{"formula": "ZrTi3O8", "sg": "P2", "case": "at 10 GPa", "xc": "PBEsol", "lowest zone-center optical phonon frequency (negative if imaginary) [1/cm]": -28.10}
{"formula": "AsO₈PSc₂", "sg": "I4̄m2, No. 119", "case": "ε_biax = -0.75% in the (001) plane", "xc": "r2SCAN", "electron effective mass m* [m_e]": 0.89}
{"formula": "CuI₄In", "sg": "R3̄m, No. 166", "xc": "PBE+D3(BJ)", "volume [Å³ per atom]": 31.6}
{"formula": "MgZn3HfO6", "sg": "R3m", "xc": "PBE", "calculated lowest direct bandgap [eV]": 1.736}
{"formula": "BiCl", "sg": "C2/m, No. 12", "xc": "PET-MAD-S 1.6+D3(BJ) (machine-learned potential)", "volume [Å³ per atom]": 31.8}
{"formula": "CoCuSi₂", "sg": "Pmn2₁, No. 31", "xc": "PBE", "DOS within ~0.2 eV of EF [states/eV per atom]": 0.383}
{"formula": "RuCoSi2Sb2", "sg": "R3m", "case": "-1% biaxial strain in the (0001) plane", "xc": "PBEsol", "lattice parameter a [Å]": 4.118, "lattice parameter c [Å]": 20.96, "D_calc [g/cc]": 7.440, "mean nearest-neighbor separation [Å]": 2.512, "shortest center-to-vertex distance in the Co coordination polyhedron [Å]": 2.486, "distance from cobalt to the furthest atom in its first coordination sphere [Å]": 2.606}
{"formula": "O₄SiTi", "sg": "P2, No. 3", "xc": "HSE03", "calculated lowest direct bandgap [eV]": 5.216}
{"formula": "BeF₆KMn", "sg": "P2₁/m, No. 11", "xc": "r2SCAN", "maximum spin magnetic moment on a single atom [μB]": 3.760}
{"formula": "murdochite-type MnNi₆O₈", "case": "ε_[110] = -0.5%, uniaxial", "xc": "MACE-MPA-0 (machine-learned potential)", "remark": "not the ground state", "elastic strain energy [meV atom⁻¹]": 0.196, "σ (uniaxial, tension positive) [GPa]": -1.207}
{"formula": "CdCl₆Ge", "case": "atomically thin sheet", "xc": "MACE-MPA-0 (machine-learned potential)", "remark": "without LO-TO splitting", "highest phonon wavenumber at q = 0 (without LO–TO splitting) [1/cm]": 299}
{"formula": "AlB₃Sb₄", "sg": "P4̄3m, No. 215", "case": "sheared by +2.25% between the [001] and [110] axes", "xc": "B3PW91", "calculated lowest direct bandgap [eV]": 0.868}
{"formula": "GeN₈Si₃Sn₂", "sg": "Pm, No. 6", "case": "ε_biax = +2.4% in the (001) plane", "xc": "PBEsol", "elastic strain energy [meV atom⁻¹]": 10.48, "average in-plane stress (σxx + σyy)/2 (tensile > 0) [GPa]": 5.670}
{"formula": "Ge2SbGaTe5", "sg": "P3m1", "case": "+1.2% uniaxial strain along [0001]", "xc": "AM05", "calculated VBM–CBM gap [eV]": 0.00}
{"formula": "Ni₂Pd", "sg": "P6̄m2, No. 187", "xc": "PW91", "net magnetic moment μ [Bohr magnetons per atom]": 0.54}
{"formula": "GeSSe", "case": "sheet, on the lattice of SnSSe", "xc": "PW91", "remark": "doubtful", "electron affinity χ [eV]": 5.85}
{"formula": "Fe9PtPdNi", "sg": "Amm2", "case": "-1.5% biaxial strain in the (100) plane", "xc": "PBEsol", "net magnetic moment μ [Bohr magnetons per atom]": 2.02}
{"formula": "Co₃Ni₃Ru₂", "sg": "P4̄m2, No. 115", "case": "using the Fe₂Co₃Ni₃ cell parameters", "xc": "PBEsol", "net magnetic moment μ [Bohr magnetons per atom]": 0.54}
{"formula": "AgBiO₂", "sg": "P4mm, No. 99", "xc": "HSEsol", "calculated VBM–CBM gap [eV]": 0.98}
{"formula": "As₂Cd₄S", "sg": "P3m1, No. 156", "case": "ε_biax = -2% in the (0001) plane", "xc": "PBEsol", "lattice parameter a [Å]": 4.364, "lattice parameter c [Å]": 11.78, "D_calc [g/cc]": 5.396, "mean nearest-neighbor separation [Å]": 2.502, "shortest center-to-vertex distance in the As coordination polyhedron [Å]": 2.464, "distance from arsenic to the furthest atom in its first coordination sphere [Å]": 2.892}
{"formula": "Ca2TiSnO6", "sg": "I4/m", "xc": "rigid-ion Morse (force field)", "remark": "without LO-TO splitting", "highest phonon wavenumber at q = 0 (without LO–TO splitting) [1/cm]": 889}
{"formula": "FeMoNi₂", "sg": "P4/mmm, No. 123", "xc": "r2SCAN", "net magnetic moment μ [Bohr magnetons per atom]": 0.98}
{"formula": "In₃NP₂", "sg": "P3m1, No. 156", "xc": "PBE", "formation enthalpy [eV atom⁻¹]": 0.01}
{"formula": "HfS₄Zr", "case": "atomically thin sheet, in-plane uniaxial ε = +3%, ⊥ shortest lattice translation, other dimensions kept constant", "xc": "GLLB-SC", "calculated VBM–CBM gap [eV]": 2.50}